According to rev-vdW-DF2, the reaction Ru(Me-amd)* + O* → Ru(CH3NC(CH3)NCH2)* + OH* on Ru(10-11) (Me-amd: N,N'-dimethylacetamidinate) has a C-H separation at the saddle point for the dissociating bond of 1.44 Å, a length of the forming H-O bond in the transition state of 1.16 Å, a ν_imag of the transition state (magnitude, slab frozen) of 1131 1/cm, a net Bader charge of the adsorbate at the transition state of -1.04 e and a ZPE correction to Ea,fwd of -0.13 eV.

At the r²SCAN+rVV10 level, the reaction Si-C + HF → Si-F + H-C of one molecule with one Si-C bond in hydrogenated amorphous silicon carbonitride (a-SiCN:H, 21 at.% H, Si₄₆N₃₂C₂₆H₂₈ cell) (one site picked for a low-lying product, d(Si–C) = 1.91 Å, attacked Si bound to 2 N + 2 C, leaving C to 1 H + 3 Si, ∠Si–C–X = 84°, 114°, 122°) (remark: this method missed its lab check on reaction energies; the glass is a bond-switching model; this glass's gap and easiest reactions may be those of defects) shows a reaction energy relative to the gas-phase molecule and the pristine glass (negative = exothermic) of -2.38 eV.

According to ωB97M-V//ωB97X-D3(BJ), gaseous SiH2(thf) (name: dihydrido(tetrahydrofuran)silicon) has a cation relaxation energy (E_relaxed − E_neutral geometry) of -0.77 eV.

According to r2SCAN, O at the coincidence interface of Rh(111) with N-terminated TiN(111) (one solute atom per 1.00 nm², matched at 16:13 surface cells, rotated by 13.9°, TiN strained by -0.4% and -0.4%) (remark: not checked against measurements; an idealized interface, with no sites tried inside the TiN) has an E_seg,min (from a bulk Rh interstitial site, negative if bound) of -1.21 eV.

According to scalar-relativistic r²SCAN, an isolated pair of neutral Na and Al atoms (lowest electronic state found, relative to the separate atoms) (remark: not checked against measurements) has an interaction energy ΔE_int at 2.4 Å of -0.221 eV and an interaction energy ΔE_int at 2.6 Å of -0.547 eV.

According to r²SCAN-D4//ωB97X-D3(BJ), the gas-phase dissociative ionization e⁻ + SnMe(NMe2)2 → Sn(NMe2)2⁺ + CH3 + 2 e⁻ (remark: not checked against measurements) has a 0 K thermochemical threshold energy of 7.81 eV.

According to r²SCAN+rVV10, the reaction Al(HCOO)* + 2 F* → Al vacancy + AlF2(HCOO)(g) at a top Al atom (originally bonded to 3 F and 3 O) on fluorinated α-Al₂O₃(0001), θ(F) = 10.2 nm⁻² (on a reconstructed surface, cell area 1.37 nm²) (remark: not checked against measurements; the starting site has a lower form; the surface has many rebuilt forms, and lower ones may exist) has an energy required for desorption of the etch product of 5.25 eV.

At the HSE06 on r²SCAN geometries level, an O atom (bonded to 1 In, 1 Ga and 1 Zn; 2.44 Å from the defect) at an O vacancy (charge +2; the missing O was bonded to 2 In, 1 Ga and 1 Zn; nearest metals Zn at 2.1 Å, In at 2.4 Å, Ga at 2.5 Å, In at 2.7 Å and Zn at 3.3 Å) in amorphous oxide with a metal composition of In:Ga:Zn = 3:1:1 (remark: such values missed their lab check; a learned potential made the glass; includes a lasting rearrangement of the glass) shows a ¹⁷O quadrupole coupling constant (C_Q) of 4.91 MHz.

At the r2SCAN level, an In atom (bonded to 4 O; 3.71 Å from the defect) at interstitial H (charge -1; as H on metal; nearest metals In at 1.8 Å, In at 2.0 Å, In at 3.1 Å, In at 3.4 Å and In at 3.4 Å) in amorphous In₂O₃ (remark: such values missed their lab check, which had only other elements; a learned potential made the glass; usually not the lowest form at this charge; includes a lasting rearrangement of the glass) shows a ¹¹⁵In nuclear quadrupole coupling constant (C_Q) of 125 MHz and an EFG asymmetry parameter η of 0.31.

According to LAK with a full core hole on r²SCAN geometries, an O atom (neighbours Ga at 1.89 Å (which has 4 O), Ga at 1.89 Å (4 O), Ga at 1.98 Å (5 O)) in amorphous oxide with a metal composition of In:Ga:Zn = 1:2:1 (defect-free quenched configuration #3, spectral broadening 1 eV, measured ZnO peak used as the energy calibration standard) (remark: not checked against measurements; a learned potential made the glass) has an absolute height of the 1st of 3 peaks in the oxygen K-edge absorption spectrum of 1.17 Mb, an O K-edge XAS peak cross-section (peak 2 of 3) of 0.95 Mb and an O K-edge XANES peak cross-section (peak 3 of 3) of 0.47 Mb.

According to rev-vdW-DF2, the band of the Si-O stretch of OH bonded to Si (mixed with the bend of OH bonded to Si; motion of the slab's own bonds; 3 modes per cell) at the reacting site before the step O-H* + SiMe2(NMe2)2 → O-SiMe2(NMe2)* + HNMe2 on (101) surface of α-cristobalite SiO₂ with 4.9 Q³ silanols/nm² (simulation cell of 1.6 nm²) (remark: not checked against measurements) has an out-of-plane IR intensity per cell of 290 km/mol.

At the RPBE level, a 4-atom W cluster on θ-TaN(0001) terminated by one monolayer of NH in the next N positions (minimum-energy configuration found, non-reacted with the surface) (remark: the same calculation in r2SCAN+rVV10 missed its lab check; rests on an intact structure that is metastable against reacting with the surface; a cluster reacted with the surface in this method; an idealized termination; the flat form isn't level) shows an average adatom–adatom binding energy per atom of the cluster, isolated-adatom reference (positive = attractive) of 1.03 eV, an E_(N−1) + E1 − EN (adsorbed clusters and isolated adatom) of 1.51 eV, an E_f/atom, referenced to the bulk metal of 3.05 eV, an Eb = (E_slab + n E_atom − E_cluster/slab)/n of 4.60 eV and an energy required to break up into separate 2- and 2-atom clusters on the surface of 3.09 eV.